First-principles data

When Lu2NBr2 [R-3m] is calculated with rev-vdW-DF2, the calculated band-gap energy is 0.0 eV.
When Ba3CaMoO7 [P21/m] is calculated with r²SCAN, the net magnetic moment μ is 0.0 Bohr magnetons per atom.